Simulation summary

a-In-Zn-O (cation ratio In:Zn = 1:3), O atom (bonded to 2 In and 2 Zn; 3.12 Å from the defect) at an O vacancy holding one H (charge -1; as H on metal; the missing O was bonded to 1 In and 3 Zn; nearest metals Zn at 1.5 Å, Zn at 1.8 Å, In at 2.0 Å, Zn at 2.5 Å and Zn at 3.1 Å); HSE06 on r²SCAN geometries (remark: such values missed their lab check; a learned potential made the glass; it may ionize in a larger cell; metals trap two of the electrons, and in HSE06 such forms are almost never as stable as charge +1); NQCC C_Q for ¹⁷O 1.89 MHz